DFT results

monoclinic PdSiP in C2/m, No. 12 | DFT-r2SCAN | V/N 17.6 Å^3/atom
Ni4AlSi2 in P21/m | DFT-r2SCAN | Ni 3d projected DOS at the Fermi level (states/eV per Ni atom) 0.43 | Al 3p projected DOS at the Fermi level (states/eV per Al atom) 0.16 | Si 3p projected DOS at the Fermi level (states/eV per Si atom) 0.29
tetragonal LaCuAlSi2 in I-4m2, No. 119 | DFT-r2SCAN | reflectivity (450 nm) 51 % | reflectivity (550 nm) 50 % | reflectivity (633 nm) 55 % | reflectivity (650 nm) 57 %
orthorhombic SrPd2Ga3 in Cmcm, No. 63 | DFT-r2SCAN | interband ε2 at 0.5 eV 69 | interband ε2 at 0.75 eV 44 | interband ε2 at 1 eV 20 | interband ε2 at 1.25 eV 15 | interband ε2 at 1.5 eV 16 | interband ε2 at 2 eV 19
tetragonal SrRh2SiAs in I4mm, No. 107 | DFT-r2SCAN | real dielectric function ε1(633 nm) 1.2 | ε″(633 nm) 17
monoclinic Sc2Pd3Au4 in C2/m, No. 12 | DFT-r2SCAN | wavelength of the dip in R(λ) 580 nm | reflectance R(λ_dip) 47 %
monoclinic PuBr2Cl5 in C2/m, No. 12 | r2SCAN+rVV10 shifted to the HSE06 gap | long-wavelength index of refraction 2.16 | ion-clamped dielectric constant 4.68 | refractive index at 589 nm 2.53 | birefringence in the long-wavelength limit 0.185 | optical birefringence at 589 nm 1.015 | direct absorption onset at α = 1 μm⁻¹ 1.17 eV
trigonal SrCa2Te3 in P-3m1, No. 164 | r2SCAN+rVV10 | distance to the convex hull 6 meV/atom | crystal binding energy relative to isolated atoms 4.27 eV/atom | mass per unit volume 4.53 g/cm³ | SOC-corrected formation energy -1.949 eV/atom
orthorhombic CaMg6Zn6 in Immm, No. 71 | DFT-r2SCAN | DOS at the Fermi level 0.30 per eV per atom
triclinic LaAu5S4 in P-1, No. 2 | DFT-r2SCAN | bulk modulus of elasticity 26.5 GPa
tetragonal Pd9GaSn2 in P4/mmm, No. 123 | DFT-r2SCAN | modulus of rigidity 48.3 GPa | elastic modulus (E) 132 GPa | Poisson's ratio ν 0.37 | mass per unit volume 11.2 g/cm³ | bulk modulus of elasticity 169 GPa | universal anisotropy index A^U 1.2
HgBe2Br6 in C2/c | r2SCAN+rVV10 | average Bader volume per Hg atom 23.8 Å^3 | average Bader volume per Be atom 2.1 Å^3 | average Bader volume per Br atom 35.9 Å^3
triclinic C11H12N4O3S in P-1, No. 2 | r2SCAN+rVV10 | electron effective mass 5.70 m_e
Cs3RbCu2As2 in Pm | r2SCAN+rVV10 | Cu–As nearest-neighbor distance 2.31 Å | Cs–Cu nearest-neighbor distance 3.56 Å | Rb–Cu nearest-neighbor distance 3.57 Å | Cs–As nearest-neighbor distance 3.62 Å
triclinic C11H9NO2 in P-1, No. 2 | r2SCAN+rVV10 shifted to the HSE06 gap | theoretical absorption onset energy minus bandgap 0.12 eV | direct absorption onset at α = 10 μm⁻¹ 2.62 eV | direct optical absorption coefficient α at λ = 589 nm 0.00 per μm | theoretical maximum power conversion efficiency of a 0.5 μm thick solar cell from direct absorption 9.7 %
orthorhombic PtZn2 in Immm, No. 71 | DFT-r2SCAN | V/N 14.1 Å^3/atom
Ir2NiGa in P4/mmm | DFT-r2SCAN (remark: metallic, and in good metals electrons carry most of the heat) | bulk-to-shear modulus ratio 2.52 | longitudinal sound velocity 4.97 km s⁻¹ | transverse sound velocity 2.53 km s⁻¹ | Debye sound velocity vD 2.84 km s⁻¹ | θD 358 K | lower limit of lattice thermal conductivity 1.0 W/(m K)
La6ZnGe2S14 in P3 | r2SCAN + SOC | energy separation of the spin-split valence bands 0.00 meV | conduction-band spin splitting Δc 2 meV
Fe(SeO4)Cl in P4/nmm | r2SCAN+U | average Bader volume per Fe atom 8.0 Å^3 | average Bader volume per Se atom 7.8 Å^3 | average Bader volume per Cl atom 27.2 Å^3 | average Bader volume per O atom 15.2 Å^3
Ti5Ge3 in P63/mcm | DFT-r2SCAN | DOS at the Fermi level 0.55 per eV per atom
orthorhombic CsNaLiH3 in Cmcm, No. 63 | DFT-r2SCAN | Li–H nearest-neighbor distance 1.90 Å | Na–H nearest-neighbor distance 2.26 Å | Cs–H nearest-neighbor distance 3.03 Å
Y6PtTe3S2 in C2/m | r2SCAN+rVV10 | C11 123 GPa | C12 34.8 GPa | C13 44.9 GPa | C22 121 GPa | C23 44.5 GPa | C33 107 GPa
monoclinic Ag4Sb3Te8 in C2/m, No. 12 | r2SCAN+rVV10 | average Bader volume per Ag atom 20.7 Å^3 | average Bader volume per Sb atom 24.9 Å^3 | average Bader volume per Te atom 33.3 Å^3
triclinic SrY2Si3O10 in P-1, No. 2 | r2SCAN shifted to the HSE06 gap | n(589 nm) at 26° from the b axis 1.72 | principal refractive index at 589 nm (axis inclined 42° to c) 1.72 | refractive index n at 48° from [100] (λ = 589 nm) 1.74